| Compound | Space group | Case | Method | Remark | Result |
|---|---|---|---|---|---|
| BiFe2F9 | P321 | - | optB88-vdW | not the ground state | orientationally averaged effective hole mass (harmonic average) 1.311 m0; maximum local spin moment 4.184 μ_B |
| cubic MoWNbTa | F-43m, No. 216 | +1.5% uniaxial strain along [001] | DFT (PBEsol) | - | atomic volume 17 Å³/atom |
| LaCu2BiO2Te2 | Cmm2 | - | DFT (r2SCAN) | - | lattice constant a 5.801 Å; b-axis lattice constant 17.44 Å; cell length c 9.511 Å; density ρ 7.894 g cm⁻³; ⟨d_NN⟩ 2.490 Å |
| C8H6O4S2W | P-1 | at 2 GPa | r²SCAN+rVV10 | - | orientationally averaged effective hole mass (harmonic average) 3.233 m0 |
| hexagonal FeTi2N | P6_3/mmc, No. 194 | - | DFT (PBEsol) | - | magnetic moment per atom 0.1 Bohr magnetons per atom |
| monoclinic ZnMg3SeS2Te | C2, No. 5 | - | PET-OMat-S (machine-learned potential) | - | formation energy from the elements -1.1 eV/atom |
| trigonal Al5Ga3N7P | P3m1, No. 156 | - | MS1 | - | atomic volume 12 Å³/atom |
| orthorhombic CdMgTe2 | Amm2, No. 38 | - | DFT (r2SCAN) | - | calculated smallest valence-to-conduction band gap at the same k-point 1.845 eV |